Calculated properties

At the ωB97M-V//ωB97X-D3(BJ) level, dissociative electron ionisation of isolated Te(OH) (products: Te⁺, OH, 2 e⁻) (remark: not checked against measurements) shows a minimum energy thermochemically required for the reaction at 0 K of 11.60 eV.

According to HSE06, a hole-induced peroxide defect (self-trapped holes, net charge +2) in amorphous In-Ga-Zn oxide of atomic ratio In:Ga:Zn = 1:2:1 (on atoms within a few Å of an O site at the top of the valence band, originally bonded to Ga at 1.88 Å, Zn at 1.95 Å, Zn at 2.00 Å, Zn at 2.08 Å) (remark: a learned potential made the glass; not checked against measurements, and a related check on crystals missed; one site in one model) has a trap depth E$_c$ − E$_t$ (2+/0) of 1.67 eV and a trap level E$_t$ − E$_v$ (2+/0) of 1.00 eV.

According to binary-encounter-Bethe (BEB) theory on Hartree-Fock orbitals with an ωB97M-V threshold, gaseous AsH2(OtBu) (name: (tert-butoxy)arsine) (remark: not checked against measurements) has a total electron ionization cross section at 10 eV of 0.0586 Å², a total electron ionization cross section at 12 eV of 0.478 Å², a total electron ionization cross section at 15 eV of 1.79 Å², a total electron ionization cross section at 20 eV of 5.28 Å², a total electron ionization cross section at 30 eV of 10.6 Å² and a total electron ionization cross section at 50 eV of 15.1 Å².

At the rev-vdW-DF2 level, Cl_S in free-standing puckered monolayer SnS (remark: depends on the cell's size; a carrier spreads over the cell; not checked against measurements) shows a neutral formation energy with elemental references Cl$_2$ gas and α-sulfur of 0.20 eV.

At the transition-state theory on rev-vdW-DF2//r2SCAN+rVV10 level, the ligand transfer F* + AlCl(CH3)2 → Cl* + AlF(CH3)2, which hands Cl to the added Al atom (originally bonded to 5 F) on alpha-AlF$_3$ (01$\bar{1}$2) slab with one surplus AlF$_3$ formula unit on the surface (1.92 nm² cell) (remark: r2SCAN+rVV10 missed its lab check on barriers; a higher saddle may lie on the way; a more strongly bound state lies off this path; the barrier may be largely the molecule's release from another site; the products lie above the transition state) shows a base-10 logarithm of the forward rate constant in s⁻¹ at 150 °C, with the adsorbed state as the initial state of -5.4, a base-10 logarithm of the forward rate constant in s⁻¹ at 250 °C, with the adsorbed state as the initial state of -1.7 and a base-10 logarithm of the forward rate constant in s⁻¹ at 350 °C, with the adsorbed state as the initial state of 0.9.

As measured, Ta (Im-3m) has a work function of 4.12 eV (thermionic cathode material). At the LDA on rescaled PBEsol geometries level, the (750) face of Ta in Im$\bar{3}$m, cubic (unreconstructed, vicinal to (110)) (remark: not checked against measurements) shows an E$_{vac}$ − E$_F$ of 4.64 eV.

According to RPBE//r2SCAN+rVV10, the reaction HfCl4 → HfCl3* + Cl* (dissociative adsorption) on non-crystalline HfO$_2$ with an adsorbate-free surface (1.19 nm² cell) (remark: not checked against measurements; one patch of a glass that a learned potential made) has an energy change on forming the product from the separated reactants of -0.47 eV and a reaction energy (from the separated reactants to the product, at the best site found) of -1.34 eV.

At the rev-vdW-DF2 level, the reaction Mo((CH3)3CN)(NH)* → Mo((CH3)3CNH)N* on Mo/N-terminated β-Mo2N(001) (remark: this method puts whole depositions too far uphill; the program warned about an electronic state) shows a ΔE$_{rxn}$ (species adsorbed separately) of 0.65 eV.

At the r2SCAN+rVV10 on rescaled r2SCAN geometries level, C trapped at a vacancy of Si in RuSi in Pm$\bar{3}$m, cubic (C next to 1 Si and 4 Ru, including the vacancy's formation, C taken from diamond, removed Si referred to the pure element) (remark: not checked against measurements) shows a solution energy without ZPE correction of 3.06 eV.

At the r2SCAN+rVV10 level, a free-standing (010) film of 12 cation layers cut from polar orthorhombic (Pca21) Hf0.5Zr0.5O2 (polar axis c, Hf and Zr in alternate planes, bare) (remark: not checked against measurements) shows a tensile surface stress along the 5.06 Å in-plane lattice vector (compression negative) of -2.28 N/m, a surface stress perpendicular to the 5.06 Å cell edge (tensile positive) of 1.05 N/m and an absolute off-diagonal component of the surface stress tensor, with one axis along the 5.06 Å cell edge of 0.08 N/m.

According to PBE0-D3(BJ)//ωB97X-D3(BJ), gaseous ICl (name: iodine monochloride) (remark: not checked against measurements) has a vertical ionization potential of 9.93 eV, an adiabatic IP of 9.89 eV, a vertical electron affinity of 1.37 eV, an adiabatic electron affinity (EA_a) of 2.54 eV and a vertical electron detachment energy of the anion of 3.54 eV.

At the harmonic transition-state theory on RPBE//rev-vdW-DF2 level, the reaction Ru(hfac)2* + O* → Ru(hfac)* + CF3C(O)2CHC(CF3)O* on Ru(0001) (hfac: hexafluoroacetylacetonate) (remark: close to its periodic image, so may depend on the cell's size; only an estimate, as no saddle converged) shows a log10 of the forward reaction rate per site in s⁻¹ at unit coverages and 200 °C of -13.1, a log10 of the forward reaction rate per site in s⁻¹ at unit coverages and 300 °C of -8.3, a log10 of the forward reaction rate per site in s⁻¹ at unit coverages and 400 °C of -4.9 and a common logarithm of the rate constant of the back reaction in s⁻¹ per site, at 300 °C and unit coverages of 0.8.

According to dielectric-dependent range-separated hybrid r2SCAN, silver adatom on free-standing single-layer 1T-SnS$_2$ (remark: depends on the cell's size; such values missed their lab check) has a trap level E$_t$ − E$_v$ (+/0) of 2.58 eV, a trap depth E$_c$ − E$_t$ (+/0) of 1.00 eV and an ε(+1/0) − E$_{vac}$ of -5.44 eV.

According to CCSD(T)//ωB97X-D3(BJ), the electron-attachment-induced cleavage of vapor-phase OsO$_2$Cl$_2$ into neutral OsOCl$_2$ and the atomic oxygen anion (remark: not checked against measurements; some of this molecule's thresholds have a large triples correction) has a minimum energy thermochemically required for the reaction at 0 K of 3.35 eV.

According to LAK on r2SCAN geometries, Zn-site-doped ZnO (P63mc, [B]/([B]+[Zn]) = 2.78%, N_B = 1.2×10²¹ cm⁻³) (periodic array of neutral dopants, at the undoped r2SCAN lattice, no spin-orbit coupling) (remark: the same calculation in HSE06 missed its lab check) has a calculated E$_g$(doped) − E$_g$(undoped), taken between host-like band edges of -0.050 eV.

According to r2SCAN+rVV10 on rescaled r2SCAN geometries, C trapped at a vacancy of Rh in RhAl in Pm$\bar{3}$m, cubic (C next to 4 Al and 1 Rh) (remark: not checked against measurements) has an interstitial C–vacancy binding energy without zero-point correction (positive = attractive) of 1.36 eV and a trapping energy of interstitial carbon at the vacancy (positive if trapping is favourable, including r2SCAN zero-point energy) of 1.38 eV.

According to r2SCAN+rVV10, polar orthorhombic (Pca21) Hf0.5Zr0.5O2 with Ti on 9.38% of the cation sites (stress-free, one quasi-random Zr15Hf14Ti3O64 cell) has a mean static dielectric constant at fixed strain of 27.0, an ε$_{11}$^S (static, a = long axis) of 21.9, an ε$_{22}$^S (static) of 29.0 and a static dielectric constant parallel to the polarization axis c at constant strain of 30.2.

At the rev-vdW-DF2 level, the reaction CH3N(CH)CH2* → CH3NCH2* + CH* on Al-terminated RuAl(100) (remark: not checked against measurements) shows a ΔE$_{rxn}$ (species adsorbed separately) of 0.37 eV.

At the HSE06 level, Hg on Ga's site in InGaZnO4 in P2/m (with its cations ordered, net spin 0 μB at charge +1 and 1 μB at charge 0) (remark: such energies were too low in their lab check) shows a vertical optical emission energy, conduction band to defect, charge +1 before capture of 1.79 eV and a vertical optical ionization energy, hole to the valence band, initial charge state +1 of 1.23 eV.

According to ωB97M-V//ωB97X-D3(BJ), the gas-phase dissociation GeMe3(tBu)⁺ → GeMe3⁺ + tBu (remark: not checked against measurements) has a D(0 K) of 1.34 eV.

At the rev-vdW-DF2 level, RuI$_3$ in Pmmn, orthorhombic shows an atomic volume of 33.3 Å^3/atom.

At the r2SCAN+rVV10 level, bare tetragonal W2N(001), of the β-Mo2N type (remark: the slab's magnetism may be an artefact; the surface is metastable, as it has a lower form) shows an E$_{vac}$ − E$_F$ of 3.87 eV.

At the ωB97M-V//PBE0-D3(BJ) level, the gas-phase reaction Ti(vinyl)Cl3 → TiCl3 + vinyl (remark: not checked against measurements) shows a bond dissociation energy at 298 K (as an enthalpy) of 232.7 kJ mol⁻¹, a reaction free energy at 298 K and 1 bar of 183 kJ mol⁻¹, a reaction free energy at 500 K and 1 bar of 149 kJ mol⁻¹ and a reaction free energy at 700 K and 1 bar of 116 kJ mol⁻¹.

At the LDA level, an antiparallel bilayer of HfSe2 sliding from AbC AcB to AbC BaC stacking (at -2% biaxial strain, sites lettered from the bottom, anions in capitals) (remark: not checked against measurements; rough, as the gap is nearly or fully closed) shows a change in the electrostatic potential offset (upper vacuum plateau minus lower) of -48.6 mV, a switchable 2D polarization (half the absolute change in out-of-plane dipole moment per unit area) of 0.215 pC/m, an interlayer sliding barrier of 11.70 meV per unit cell, an energy barrier per unit area for interlayer sliding of 1.042 meV Å⁻² and a critical shear stress for interlayer sliding of 256 MPa.

At the RPBE//rev-vdW-DF2 level, the reaction SiF3N(CH3)2* → SiF2N(CH3)2* + F* on Si-terminated TaSi2(10-12) (remark: DFT didn't follow the whole path; the reactant is unbound in this method, so this means little) shows an activation energy (E$_a$) relative to the adsorbed reactant state of 0.96 eV.

According to r2SCAN+rVV10//rev-vdW-DF2, the reaction WO2Cl2(g) + 5 SiH3N(CH3)2(g) → WSi2(s) + 5 CH3NCH2(g) + SiCl2(g) + 2 SiO(g) + 10 H2(g) (remark: this method missed its lab check, putting depositions too far uphill) has a reaction energy (electronic) of 10.98 eV, a thermodynamic driving force as ΔG of reaction at 200 °C, each gas at 1 bar of 2.48 eV, a thermodynamic driving force as ΔG of reaction at 300 °C, each gas at 1 bar of 0.97 eV and a thermodynamic driving force as ΔG of reaction at 400 °C, each gas at 1 bar of -0.54 eV.

At the ωB97M-V//ωB97X-D3(BJ) level, gaseous TeO2Cl (name: chlorodioxotellurium) shows a cation relaxation energy (E$_{rearranged}$ − E$_{neutral}$ geometry) of -1.29 eV and a ΔE for anion relaxation from the neutral equilibrium structure of -0.38 eV.

According to RPA+rSE@PBEsol//r2SCAN+rVV10, AlMe3 adsorbed on α-quartz SiO2(0001) with 9.7 F per nm² (coverage 0.70 per nm², intact) (remark: not checked against measurements; counts from the monomer, though the vapour can be largely dimers; at best metastable, as a reacted form is lower in r2SCAN+rVV10) has an E$_{ads}$ (negative for stable adsorption) of -0.39 eV.

According to LAK on r2SCAN geometries, an In atom (neighbours O at 2.11, 2.17, 2.19, 2.26 and 2.35 Å; H at 1.83 Å; nearest metal In at 3.03 Å; 1.83 Å from the defect) at an O vacancy holding one H (charge +1; as H on metal; the missing O was bonded to 3 In; nearest metals In at 2.0 Å, In at 2.5 Å, Zn at 2.8 Å, In at 2.9 Å and In at 3.3 Å) in amorphous In-Ga-Zn oxide (In:Ga:Zn = 4:2:3) (remark: such values missed their lab check, which had only other elements; a learned potential made the glass) has a ¹¹⁵In NQCC (C_Q) of 168 MHz and a η (EFG) of 0.22.

At the LAK on r2SCAN geometries level, an O atom (bonded to 2 In and 1 Ga at 1.83 to 2.14 Å) in In-Ga-Zn oxide (amorphous, 3:1:2 metal atomic ratio) (defect-free, quenched sample 5) (remark: such values missed their lab check; a learned potential made the glass) shows a ¹⁷O QCC (C_Q) of 4.32 MHz.

According to ωB97X-D3(BJ), gaseous MoO2(NEt2)⁺ (singlet, cation of: (diethylamido)dioxomolybdenum) has a Hirshfeld charge on Mo of 1.14 e, a least positive Hirshfeld partial charge among the oxygen atoms of -0.28 e, a highest Hirshfeld charge on any O atom of -0.25 e and a Hirshfeld charge on the NEt2 ligand of 0.39 e.

At the DD-RSH-CAM level, Cu in an interstitial position in α-Ga$_2$O$_3$ in R$\bar{3}$c, rhombohedral shows a d$_{NN}$(Cu–O) at q = +3 of 1.93 Å, a d$_{NN}$(Cu–O) at q = +2 of 1.96 Å and a d$_{NN}$(Cu–O) at q = +1 of 2.07 Å.